AlN in non-crystalline form, reaction Al-N + H2S → Al-SH + H-N of one molecule with one Al-N bond, for the bond with the lowest-energy transition state found by r2SCAN on r2SCAN+rVV10 geometries (remark: barely checked against measurements; a learned potential made the glass; probably about 0.2 eV too low, to judge by coupled cluster on molecules; the search is unsure in glasses with a metal; the molecule may have easier ways to react; the attacked bond doesn't fully break) -> activation barrier ΔE‡ referenced to the molecule's most stable precursor state at the bond 0.59 eV
TaSi₂(10-12) surface reaction SiH₃Cl* → SiH₃* + Cl* (Si-terminated slab, 11.8 at./nm² of preadsorbed Si), lateral cell area: 1.53 nm² by rev-vdW-DF2 (remark: this method missed its lab check on clean surfaces' barriers) -> activation energy (Ea) relative to the adsorbed reactant state 0.41 eV, reverse reaction barrier with respect to separately adsorbed products 1.49 eV, Ea,app (from the gas-phase reactant) -0.02 eV
reaction Ti(N(CH3)2)2Cl2* + H* → Ti(N(CH3)2)Cl2* + HN(CH3)2* on Si-terminated C54-TiSi2(111) precovered with 13.9 H per nm², lateral cell area: 1.36 nm² by harmonic transition-state theory on RPBE//rev-vdW-DF2 (remark: the surface itself rearranges; the layer rearranges into a higher form than its reference, and a lower one may exist; may include a further rebuilding of the surface; the barrier may be too low, as DFT didn't follow the whole path; DFT didn't follow the whole path; may be too fast, as any rise to the separated fragments isn't counted) -> log10 of the forward rate coefficient in s⁻¹ per surface site at 200 °C, for unit coverages of the reactants -11.9, log10 of the forward rate coefficient in s⁻¹ per surface site at 300 °C, for unit coverages of the reactants -7.8, log10 of the forward rate coefficient in s⁻¹ per surface site at 400 °C, for unit coverages of the reactants -4.9
bare W(110), C atom (bonded to 2 H and C, and to 3 W of the surface; one of 2 alike) of intact adsorbed (2,4-dimethylpentadienyl)(ethylcyclopentadienyl)ruthenium, coverage 0.88 per nm² by r2SCAN+rVV10 (remark: partly dissociated, with a bond stretched by over 18%) -> shortest C-H bond distance 1.11 Å, longest C–H bond length 1.12 Å, r(C-C) 1.52 Å, shortest C–W bond length to the surface 2.25 Å, d_max(C–W_surf) 2.54 Å, height along the surface normal, measured from the adsorbate-free slab's topmost heavy atom 1.8 Å
protonolysis reaction W(OH)₃Br₂(g) + H₂O(g) → W(OH)₄Br(g) + HBr(g) by ωB97M-V//ωB97X-D3(BJ) (remark: this method missed its lab check on transition metals' reaction enthalpies; strong spin-orbit coupling is left out) -> molar reaction enthalpy ΔrH at T = 298 K 9.9 kJ mol⁻¹, Gibbs free energy of the products relative to the reactants at 100 °C and 1 bar 11.8 kJ mol⁻¹, Gibbs free energy of the products relative to the reactants at 200 °C and 1 bar 11.8 kJ mol⁻¹, Gibbs free energy of the products relative to the reactants at 300 °C and 1 bar 11.7 kJ mol⁻¹, Gibbs free energy of the products relative to the reactants at 400 °C and 1 bar 11.4 kJ mol⁻¹
amorphous In-Ga-Zn-O (In:Ga:Zn = 2:1:3), O atom (bonded to 2 In and 1 Zn; 2.46 Å from the defect) at an O vacancy with two H 3.6 and 3.9 Å away (charge +2; as one H on metal and a hydroxyl; the missing O was bonded to 1 In and 3 Zn; the metals nearest to the vacant site are Zn at 1.7 Å, Zn at 2.2 Å, Zn at 2.2 Å, In at 2.5 Å and Zn at 3.0 Å) by r²SCAN (remark: not checked against measurements; a learned potential made the glass; without the cell's charged background, about 0.2 eV higher per unit of positive charge; with the core hole its sign may differ) -> initial-state O 1s core-level binding energy shift relative to the O average in the defect-free film -0.18 eV, O 1s BE shift (initial state only, same atom, defective minus pristine) 0.37 eV
single Ar atom with free-standing graphene containing one Stone-Wales defect, at the transition state for permeation by r2SCAN+rVV10 (remark: bonds of the sheet break open) -> d⊥ from the sheet midplane 0.16 Å, in-plane distance from the defect centre 2.13 Å, Bader net charge Q_Ar 0.18 e, shortest guest–sheet Ar–C distance 1.72 Å, aperture widening (avg. in-plane shift of nearest atoms away from guest) 0.55 Å, greatest distance by which a membrane atom is displaced 1.82 Å
F/NH-terminated β-Si₃N₄(0001) (6.0 F/nm², 6.0 NH/nm²), etch step (*N)2SiF2 + HCl(g) → (*N)SiClF2 + *NH (HCl breaking the Si-N back bond; once the site has reacted with 1 HF; the site also has a dative bond to *NH2), 1.50 nm² slab model by rev-vdW-DF2//r2SCAN+rVV10 (remark: not checked against measurements) -> binding energy of the reactant to the surface (negative if bound) -0.32 eV
Ta(110) + 9.8 Cl/nm² (adsorbed on the bare surface), A = 0.92 nm² per surface cell by rev-vdW-DF2//r2SCAN+rVV10 (remark: r2SCAN+rVV10 missed its lab check on level shifts) -> work function 4.15 eV, work-function difference, modified minus unmodified surface -0.79 eV
amorphous GaZnO_x (Ga/Zn = 2/1), Zn atom (bonded to 4 O; 3.86 Å from the defect) at an O vacancy (charge +2; the missing O was bonded to 3 Ga; nearest metals Ga at 2.0 Å, Ga at 2.5 Å, Ga at 3.1 Å, Ga at 3.5 Å and Ga at 3.5 Å) by HSE06 on r2SCAN geometries (remark: such values missed their lab check; a learned potential made the glass) -> C_Q (e²qQ/h) of ⁶⁷Zn 13.1 MHz
the aqueous conversion of [Ge(C3H2O4)(H2O)] (trigonal pyramidal, singlet, ligand bound by 2 carboxyl O) to [Ge(C3H2O4)(H2O)2] (seesaw, singlet, ligand bound by 2 carboxyl O), balanced by liquid water; ligand, in any protonation state: malonate by PBE0-D3(BJ)/SMD//B3LYP-D4 with no outer waters (remark: not checked against measurements) -> ΔG°(25 °C) 10.1 kJ mol⁻¹
antipolar orthorhombic (Pbca) HfO2 with Ca on 6.25% of the cation sites and compensating vacancies on 3.12% of the O sites, clamped to the polar phase's (001) plane at -2% biaxial strain, in its own lowest orientation, one quasi-random Hf30Ca2O62 cell by HSE06 on r2SCAN+rVV10 geometries (remark: not checked against measurements) -> highest occupied energy level vs. that of the ferroelectric Pca2_1 film, aligned on the anions -0.09 eV, ΔE_CBM vs polar Pca21 film (anion alignment) 0.02 eV
α-cristobalite SiO2(101) with 4.9 single silanols per nm², band of the Si-O stretch of OH bonded to Si (mixed with the bend of OH bonded to Si; motion of the slab's own bonds; 6 modes per cell) at the reacting site before the step Ru(chd)(CO)3 → Ru(chd)(CO)2* + CO (chd = 1,3-cyclohexadiene), 1.6 nm² cell by GGA-PBEsol (remark: not checked against measurements; rough, from few k-points) -> per-cell infrared absorption intensity summed over x and y in the surface plane 750 km/mol
a 6-atom Mn cluster on bare TaC(100), unreacted with the surface by RPBE (remark: the same calculation in r2SCAN+rVV10 missed its lab check) -> E(heaped or upright) − E(flat-lying) 0.02 eV
amorphous In-Ga-Zn-O (In:Ga:Zn = 2:1:1), O atom (neighbours Ga at 1.83 Å (which has 4 O), Zn at 1.90 Å (4 O), In at 2.18 Å (3 O); 2.27 Å from the defect) at an O vacancy holding one H (charge -1; as H on metal; the missing O was bonded to 1 In and 2 Ga; nearest metals Ga at 1.9 Å, Ga at 2.0 Å, In at 2.3 Å, In at 3.0 Å and Zn at 3.5 Å) by LAK ΔSCF on r2SCAN geometries (remark: not checked against measurements; a learned potential made the glass; it may ionize in a larger cell; metals trap two of the electrons, and in HSE06 such forms are almost never as stable as charge +1; without the cell's charged background, about 0.2 eV higher per unit of positive charge) -> XPS chemical shift ΔEb of the O 1s level relative to its mean in the defect-free film -0.24 eV
reaction Ir(hfac)(CO)2* → Ir(CO)2* + hfac* on Ir(111) precovered with 11.2 Al per nm², 1.61 nm² cell, hfac: hexafluoroacetylacetonate by r2SCAN+rVV10//rev-vdW-DF2 (remark: the same calculation in rev-vdW-DF2 missed its lab check on clean surfaces' barriers; the surface itself rearranges; the search may have missed a lower arrangement of the layer; the saddle is mainly another motion than the bond's breaking; it binds differently on the clean surface; the clean surface's value is doubtful; further bonds break past the saddle) -> transition-state energy relative to that on the clean surface, both referenced to the gas phase -3.49 eV
amorphous In-Ga-Zn-O (In:Ga:Zn = 5:1:6), O atom (bonded to 3 In and 1 Ga; 3.06 Å from the defect) at an O vacancy with one H 2.1 Å away (charge -1; as H on metal; the missing O was bonded to 2 In and 2 Zn; the metals nearest to the vacant site are In at 1.4 Å, Zn at 2.2 Å, Zn at 2.6 Å, Zn at 2.7 Å and In at 2.7 Å) by LAK on r2SCAN geometries (remark: such values missed their lab check; a learned potential made the glass; the structure isn't a minimum in HSE06; it may ionize in a larger cell; metals trap two of the electrons, and in HSE06 such forms are almost never as stable as charge +1) -> ¹⁷O NMR quadrupolar coupling parameter C_Q 2.10 MHz
substitutional Si on an Hf site near the amorphous HfO₂/amorphous InGaZn₄O₇ interface, 1.2 Å into the amorphous HfO2 from interface 1, at a site bonded to 5 O, Fermi level at the VBM of amorphous InGaZn4O7, against Si and hcp Hf by HISS (remark: one site in one model; includes a wider rearrangement of the stack; a hybrid's energy for a metal is a doubtful reference; not checked against measurements) -> formation energy for a defect charge of 0 1.74 eV
Si at the Σ9 (114)[1-10] symmetric tilt grain boundary in fcc Cu, substituting on the most open Cu site, one solute atom per 1.08 nm² by r²SCAN (remark: this method missed its lab check) -> energy change on moving the solute from a substitutional site in bulk Cu to the segregation site 0.21 eV
OH-covered monoclinic HfO₂(-111) (2.3 terminal OH nm⁻², 2.3 bridging OH nm⁻²), band of the umbrella of CH3 bonded to In (2 modes per cell) at the reacting site after the step O-H* + InMe3 → O-InMe2* + CH4, A_cell = 1.3 nm² by r2SCAN+rVV10 (remark: such values missed their lab check in r2SCAN+rVV10; noisy force constants; the product may have lower forms) -> intensity-weighted ⟨ν̃_harm⟩ 1183 1/cm, harmonic wavenumber with deuterium substituted for hydrogen 913 1/cm
aqueous Sn(OH)-OSnOH + HF + H₃O⁺ reaction (Sn–O cleavage, SnO cluster model), pathway with the new ligand coordinating to the metal first, 3 additional explicit waters, preformed etchant complex at 1 mol/L by B3LYP-D4/C-PCM (remark: this method missed its lab check; rough, as its top isn't a saddle; the metal has fewer neighbors than in many solids, so may react far more easily than its film; the metal may hold too few waters; ωB97M-V's barriers on metals are below measured ones; forms with a further bridge, which can be much lower, were left out) -> free energy difference at 25 °C between the two points that fix the ωB97M-V barrier (upper minus lower) 45.0 kJ mol⁻¹
loss of one H atom from adsorbed CH₃CH₂I to the Mo(110) surface, leaving CH₂CH₂I* and H*, at a N(CH₃)₂ precoverage of 4.5 per nm², lateral cell area: 1.12 nm² by harmonic transition-state theory on rev-vdW-DF2 (remark: this method missed its lab check on clean surfaces' barriers; the program warned about an electronic state; the layer rearranges into a higher form than its reference, and a lower one may exist; a lower path, on which other bonds change too, may exist; may be too fast, as any rise to the separated fragments isn't counted; a reactant or product has no intact minimum) -> log10 k_fwd (s⁻¹) at 200 °C 2.7, log10 k_fwd (s⁻¹) at 300 °C 4.4, log10 k_fwd (s⁻¹) at 400 °C 5.6
the aqueous oxidation of the Si-Si bond of SiHF2-SiH3 (a cluster model of silicon) by H2O2 with HCl, 3 further explicit waters, etchant at 1 mol/L, its parts already together, multistep oxidation by ωB97M-V/C-PCM//B3LYP-D4 (remark: this method missed its lab check) -> ΔG(separated reactants → reactant complex) at 25 °C 26.1 kJ mol⁻¹, ΔG(separated reactants → intermediate adduct) at 25 °C 55.5 kJ mol⁻¹, Gibbs energy of the second transition state relative to the separated reactants (2 Si-O bonds form, Si-Si breaks, O-O breaks and H transfer, 25 °C) 88.4 kJ/mol, Gibbs free energy of the product complex relative to the separated reactants at 25 °C -540.7 kJ mol⁻¹
the reactant complex of the gas-phase oxidative addition Ru(Me-amd)2(CO) + HI → RuH(Me-amd)2I(CO), singlet; Me-amd: N,N'-dimethylacetamidinate by ωB97X-D3(BJ) -> entropy change from the isolated reactants at 298 K and 1 bar -142.5 J/(mol K), sum of Hirshfeld charges on the atoms of the first reactant -0.17 e